First-principles data

intermetallic Zr3IrNi2Zn3 [No. 189]
functional: DFT-LDA
formation enthalpy: -0.50 eV per atom

BeMg3TeS3 [R3m]
functional: DFT (PBEsol)
formation enthalpy: -1.09 eV per atom